First-principles data

silylated SiO2 (α-cristobalite, (101) face) with 2.4 –OSi(CH₃)₃ and 2.4 residual OH per nm², Hf atom (in a molecule with no bond to the surface; bonded to 4 O) of intact adsorbed Hf(OMe)4, θ = 0.61 nm⁻²; HSE06 ΔSCF on r²SCAN+rVV10 geometries (remark: not checked against measurements; one of several forms of this termination; less sure for a transition metal in a compound); ΔEB(Hf 4f7/2) w.r.t. Hf bonded to 4 O in gas-phase Hf(OMe)4: -0.36 eV
amorphous HfO2 with a surface OH density of 6.7 nm⁻², N atom (bonded to 2 C and Mo; one of 2 alike) of intact adsorbed Mo(NMe2)4, θ = 0.84 nm⁻²; HSE06 ΔSCF on r²SCAN+rVV10 geometries (remark: not checked against measurements; one small patch, and a learned potential made the glass; a lower magnetic state wasn't used; at best metastable, as a reacted form is lower); N 1s XPS binding-energy shift relative to N bonded to 2 C and Mo in gaseous tetrakis(dimethylamino)molybdenum: -0.59 eV